| formula | system | theory | remark | ground-state q_Bader(Zn) [e] | atoms-in-molecules (AIM) charge on Zn with the core vacancy present and its charge counted [e] |
|---|---|---|---|---|---|
| OH-terminated amorphous InGaZnO4 (6.9 OH nm⁻²) | surface Zn atom (bonded to 4 O; 2.6 Å below the adsorbate-free surface's top heavy atom) beside the adsorbed product of the step O-ZrCl3* + H2O → O-ZrCl2(OH)* + HCl (earlier: ZrCl4 binds at O-H and loses Cl as HCl), areal coverage of 0.86 per square nanometer | r²SCAN on r²SCAN+rVV10 geometries | one small patch, and a learned potential made the glass; the surface is metastable, as it has a lower form; the product may have lower forms | 1.29 | 1.89 |